Task: estimate the r²SCAN result for rhombohedral GaS2Y (#166).
Answer: degree of flatness of the equilibrium particle shape 5.42, elongation of the equilibrium morphology 1 and formation energy of a 5 nm nanoparticle -1.467 eV atom⁻¹

Task: estimate the r²SCAN result for NdMnSbO (P4/nmm).
Answer: degree of flatness of the equilibrium particle shape 1, mean surface energy of the equilibrium morphology 0.89 J/m^2 and formation energy of a 5 nm nanoparticle -1.766 eV atom⁻¹